Computed values

LaInSeS2 (Pnma), (121) surface by r2SCAN+rVV10 → surface formation energy 0.67 J/m2
MnMoTeO₆ (#18) by r2SCAN+U+rVV10 → ρ 5.19 g/cm^3, energy relative to competing phases 22 meV atom⁻¹